Q: What does HSE06+SOC give for holes in Hf3ZrO8 (P1)?
A: The maximum S²σ/τ at 300 K is 13 ×10¹⁰ W/(m K² s), the maximum S²σ/τ at 600 K is 34 ×10¹⁰ W/(m K² s) and the maximum S²σ/τ at 900 K is 47 ×10¹⁰ W/(m K² s).

Task: estimate the HSE06+SOC result for holes in Ba2InNbO6 (Fm-3m).
Answer: maximum S²σ/τ at 300 K 37 ×10¹⁰ W/(m K² s), maximum S²σ/τ at 600 K 70 ×10¹⁰ W/(m K² s) and maximum S²σ/τ at 900 K 87 ×10¹⁰ W/(m K² s)

Q: What does HSE06+SOC give for electron carriers in monoclinic BaLaGaS4 (P21/m)?
A: The maximum S²σ/τ at 300 K is 3.3 ×10¹⁰ W/(m K² s), the maximum S²σ/τ at 600 K is 9.2 ×10¹⁰ W/(m K² s) and the maximum S²σ/τ at 900 K is 16 ×10¹⁰ W/(m K² s).

Task: estimate the HSE06+SOC result for holes in the valence band of tetragonal InAlP2 (P-4m2).
Answer: maximum S²σ/τ at 300 K 11 ×10¹⁰ W/(m K² s), maximum S²σ/τ at 600 K 39 ×10¹⁰ W/(m K² s) and maximum S²σ/τ at 900 K 76 ×10¹⁰ W/(m K² s)